First-principles data

- Nb3CrAl2C2 (P3m1), neutral Al antisite on the Nb site (AlNb) (site 3 of 3), 32-site supercell: HSE12 electronic DOS in a window of about ±0.4 eV centered on the Fermi energy 0.253 states/eV per atom
- InSn3 (I4/mmm), Pb substituting for In, 1 in 8: GAM (remark: doubtful) electronic DOS in a window of about ±0.4 eV centered on the Fermi energy 0.504 states/eV per atom
- Pu(010) surface (Fddd), d_slab = 4.1 Å: MS-B86bl electronic DOS in a window of about ±0.2 eV centered on the Fermi energy 3.722 states/eV per atom
- ordered Hg0.5Mg0.5Te(11-20) surface (R3m), d_slab = 6.9 Å: PET-OMAD-S (machine-learned potential) specific surface energy 0.27 J/m2
- ScNi2Zn (P4/mmm), neutral Ni-site vacancy (VNi), 32-site supercell: DFT-PBEsol electronic DOS in a window of about ±0.4 eV centered on the Fermi energy 0.452 states/eV per atom
- Sn2PtS6 (C2/m), isolated sheet, number of layers: 2: r²SCAN+D3(BJ) (remark: doubtful) directional harmonic mean hole mass ⟨1/m_h*⟩⁻¹ 0.508 m₀
- BaH2TeO2F4 (Pmn21), (100) surface, 16.4 Å film: DFT-PBEsol EA 2.30 eV
- FeIr6Ga5 (C2/m), Si-on-Ga substitution (SiGa) (site 3 of 3), sublattice concentration 1/10: DFT (r2SCAN) electronic DOS in a window of about ±0.4 eV centered on the Fermi energy 0.522 states/eV per atom, spin polarization near E_F -20.18 %, total spin magnetic moment of the cell 8.412 Bohr magnetons, largest local spin magnetic moment μ_spin 3.338 Bohr magnetons
- CaNi3O4 (Pm-3n), P-on-O substitution (PO), sublattice concentration 1/16: DFT (r2SCAN) electronic DOS in a window of about ±0.4 eV centered on the Fermi energy 0.292 states/eV per atom, spin polarization near E_F -3.56 %, total spin magnetic moment of the cell 1.522 Bohr magnetons, largest local spin magnetic moment μ_spin 0.262 Bohr magnetons
- Ni4ZnAl3 (P4/mmm), (110) surface, 6.1 Å film: DFT (r2SCAN) work function 4.83 eV
- SrLaTi2O6 (Pmn2_1), C-on-O substitution (CO) (site 3 of 4), sublattice concentration 1/24: DFT (r2SCAN) cell parameter a 7.797 Å, lattice constant b 5.573 Å, unit cell dimension c 5.581 Å, mean dopant–neighbour distance over the 2 closest atoms 1.935 Å, per-atom volume change ΔV/V_0 0.506 %
- MgYGaS4 (Imma): DFT (r2SCAN) absorption edge at α = 10 μm⁻¹ 3.189 eV, reflectance R at λ = 589 nm 20.36 %, optical constant n at 589 nm 2.644, Im(ñ) at 589 nm 0.038, optical constant n at 193 nm 2.603, Im(ñ) at 193 nm 1.484
- ScAgP2Se6 (P-31c), isolated sheet, number of layers: 2: r²SCAN+D3(BJ)-ATM cleaving energy 0.25 J/m2
- MgV2O4 (R3m), neutral Mg vacancy (4-fold site), 28-atom cell, from the pure elements: hybrid DFT (HSE06) (remark: doubtful: it includes the strain energy of another functional's geometry) ΔE_f 5.54 eV
- Ga4NP3(11-20) surface (P3m1), d_slab = 3.7 Å: DFT (r2SCAN) avg. NN distance r_NN 2.120 Å, height difference between the highest and lowest nuclei in the film 2.504 Å, shortest interatomic distance 1.853 Å
- BaCaCdSb2 (Cmc21), neutral Sb-on-Cd antisite, 30-atom cell, from the pure elements: BLYP (remark: doubtful: it includes the strain energy of another functional's geometry) ΔE_f 1.78 eV